First-principles data

clean (0001) surface of ruthenium, reaction Ru(chd)(CO)3 → C9H7O3Ru* + H* (by C-H scission; Ru(chd)(CO)3 = tricarbonyl(1,3-cyclohexadiene)ruthenium) at a full inhibitor layer of (dimethylamino)trimethylsilane (bound by SiMe3(NMe2) → SiC5H14N* + ½ H2; 1.9 per nm²), 1.57 nm² cell, gas at 10 Pa by transition-state theory on r2SCAN+rVV10 (remark: not checked against measurements; from a constrained structure, not a true saddle; the inhibitors move aside, over an unknown barrier; the top may be a constrained point on the way into the layer; with estimated vibrations) → log10 of the site-normalized net reaction rate in s⁻¹ at 150 °C, with competing channels neglected -9.5, log10 of the site-normalized net reaction rate in s⁻¹ at 250 °C, with competing channels neglected -8.1, log10 of the site-normalized net reaction rate in s⁻¹ at 350 °C, with competing channels neglected -7.1
clean (110) surface of tungsten, reaction [C4H4N]* + Mo(CO)6 → [C4H4N]Mo(CO)5* + CO at a full inhibitor layer of pyrrole (bound by pyrrole → C4H4N* + ½ H2; 4.7 per nm²), less one molecule per cell,, 1.48 nm² cell, gas at 10 Pa by transition-state theory on optB88-vdW//r2SCAN+rVV10 (remark: not checked against measurements; from a constrained structure, not a true saddle; the final products' energy is unknown; with estimated vibrations) → log10 of the site-normalized net reaction rate in s⁻¹ at 150 °C, with competing channels neglected -32.8, log10 of the site-normalized net reaction rate in s⁻¹ at 250 °C, with competing channels neglected -27.0, log10 of the site-normalized net reaction rate in s⁻¹ at 350 °C, with competing channels neglected -23.1
amorphous Si3N4 with 4.3 NH2 and 4.3 NH per 100 Å² of surface, reaction Ru(dmbd)(CO)3 → Ru(dmbd)(CO)2* + CO (Ru(dmbd)(CO)3 = tricarbonyl(2,3-dimethylbutadiene)ruthenium) at a full inhibitor layer of acetylacetone (enol) (bound by Hacac + NH2* → C5H7O2* + NH3; 3.4 per nm²), less one molecule per cell,, 1.16 nm² cell, gas at 10 Pa by transition-state theory on rev-vdW-DF2//r2SCAN+rVV10 (remark: not checked against measurements; a higher saddle may lie on the way; a spectator ligand has slipped on or left its metal; from a constrained structure, not a true saddle; its edge-sharing tetrahedra may be unusually reactive; one patch of a glass that a learned potential made; the constraint may raise the top; the slab has a lower form; the true top may be higher; with estimated vibrations) → log10 of the site-normalized net reaction rate in s⁻¹ at 150 °C, with competing channels neglected -38.7, log10 of the site-normalized net reaction rate in s⁻¹ at 250 °C, with competing channels neglected -31.4, log10 of the site-normalized net reaction rate in s⁻¹ at 350 °C, with competing channels neglected -26.4
amorphous SiO2 film surface with an areal OH density of 4.1/nm², reaction O-H* + MoO2Cl2 → O-MoO2Cl* + HCl at a full inhibitor layer of butyl(dimethylamino)dimethylsilane (bound by SiMe2(nBu)(NMe2) + H* → SiC6H15* + C2H7N; 2.1 per nm²), 1.45 nm² cell, gas at 10 Pa by transition-state theory on optB88-vdW//r2SCAN+rVV10 (remark: not checked against measurements; one patch of a glass that a learned potential made; the slab has a lower form; with estimated vibrations) → log10 of the site-normalized net reaction rate in s⁻¹ at 250 °C, with competing channels neglected -3.5, log10 of the site-normalized net reaction rate in s⁻¹ at 400 °C, with competing channels neglected -2.8, log10 of the site-normalized net reaction rate in s⁻¹ at 550 °C, with competing channels neglected -2.3
amorphous Al2O3 film surface with an areal OH density of 7.2/nm², reaction [C6H6N]* + MoOCl4 → Cl* + [C6H6N]MoOCl3 at a full inhibitor layer of aniline (bound by aniline + OH* → C6H6N* + H2O; 4.5 per nm²), less one molecule per cell,, 1.11 nm² cell, gas at 10 Pa by transition-state theory on rev-vdW-DF2//r2SCAN+rVV10 (remark: not checked against measurements; from a constrained structure, not a true saddle; one patch of a glass that a learned potential made; the slab has a lower form; with estimated vibrations) → log10 of the site-normalized net reaction rate in s⁻¹ at 250 °C, with competing channels neglected 0.0, log10 of the site-normalized net reaction rate in s⁻¹ at 400 °C, with competing channels neglected -0.1, log10 of the site-normalized net reaction rate in s⁻¹ at 550 °C, with competing channels neglected -0.2